Calculated properties

| formula | symmetry | case | theory | remark | result |
|---|---|---|---|---|---|
| GaAl3As3Sb | Cm | -0.5% biaxial strain in the (100) plane | r2SCAN meta-GGA | without LO-TO splitting | highest optical phonon frequency at Γ 363 cm-1 |
| Ba3Sr2CaSi2Cl4 | C2 | - | r2SCAN meta-GGA | - | maximum zone-centre vibrational frequency of the computational cell 253.2 cm-1; mixing enthalpy with respect to Immm Ba<sub>2</sub>SrSiCl<sub>2</sub> and Immm SrCa<sub>2</sub>SiCl<sub>2</sub> 4.890 meV per atom |
| NbMo2 | Cmme | - | DFT-LDA | - | volume per atom 15.8 A^3/atom |
| BaNb2O6 | C2/m | -2.4% uniaxial strain along [001], other dimensions held | DFT (PBEsol) | - | lowest optical phonon frequency at Γ (imaginary shown as negative) 80.22 cm-1 |